{"formula": "Tl4SSe", "sg": "C2/m", "xc": "rVV10", "bulk modulus B_0 [GPa]": 23}
{"formula": "tantala", "sg": "C2/m", "case": "ε = +2.4% along [001], all other strain components zero", "xc": "HSE06", "calculated band gap [eV]": 4.72, "experiment": "unstrained Ta2O5 (phase not stated): band gap = 4.2 eV (300 K)"}
{"formula": "B4P3As", "sg": "Amm2", "xc": "LDA", "formation energy per atom [eV per atom]": -0.36}
{"formula": "SrCd2N2", "sg": "P-3m1", "xc": "WC", "lowest zone-centre optic mode frequency (negative when imaginary) [cm-1]": 109.8}
{"formula": "WVS4", "sg": "Cm", "case": "same cell size and shape as WMoS4", "xc": "r2SCAN+rVV10", "DOS near E_F (about ±0.2 eV) [states/eV per atom]": 0.437}
{"formula": "tetragonal BaTiO3", "sg": "P4mm", "case": "+2.4% uniaxial strain along [110], other dimensions held", "xc": "PBEsol", "remark": "doubtful", "longest center-to-vertex distance in the Ti coordination polyhedron [Å]": 2.193}
{"formula": "Zr2SiC", "sg": "P63/mmc", "xc": "HSE06", "c33 [GPa]": 292.9, "c44 [GPa]": 122.9, "ν_H": 0.227, "aggregate compressional wave velocity V_P [km s⁻¹]": 7.279, "transverse sound velocity v_t of the polycrystalline aggregate [km s⁻¹]": 4.324, "Debye temperature from elastic wave velocities [K]": 565.8}
{"formula": "Sc2S3", "sg": "Fddd", "xc": "HSE06", "calculated band gap [eV]": 2.00, "experiment": "band gap = 2.8 eV"}
{"formula": "ordered In0.5Ga0.25Al0.25Sb", "sg": "Amm2", "xc": "PBEsol", "Debye temperature from elastic wave velocities [K]": 217.9}
{"formula": "ZrVNbSb", "sg": "I4/mmm", "xc": "r2SCAN+D3(BJ)-ATM", "DOS near E_F (about ±0.2 eV) [states/eV per atom]": 0.752}
{"formula": "AuAl", "sg": "Cmmm", "xc": "rSCAN", "calculated band gap [eV]": 0.00, "experiment": "AuAl (monoclinic B31, P21/m): band gap = 0 eV (metallic, no gap)"}
{"formula": "Sr2Ag2CoO2Se2", "sg": "I4/mmm", "xc": "PBEsol", "formation energy per atom [eV per atom]": -1.31}
{"formula": "Fe4Ir", "sg": "I4/m", "xc": "PBEsol", "magnetic moment [μB per atom]": 2.05}
{"formula": "KLaO2", "sg": "P63/mmc", "xc": "G0W0+BSE", "remark": "doubtful", "ground-state direct-exciton binding energy [eV]": 0.678, "energy of the first bright exciton [eV]": 4.582, "refractive index n at 589 nm with electron-hole interaction": 2.004}
{"formula": "UIr", "sg": "P21/c", "case": "+3% strain applied along the [010] axis", "xc": "PBEsol", "longest center-to-vertex distance in the U coordination polyhedron [Å]": 3.041, "mean lateral strain ε_lat [%]": -0.957}
{"formula": "MnCuZn6", "sg": "P4/mmm", "case": "+1% (001) biaxial strain", "xc": "PBEsol", "ε_zz (z normal to the (001) plane) [%]": -1.382}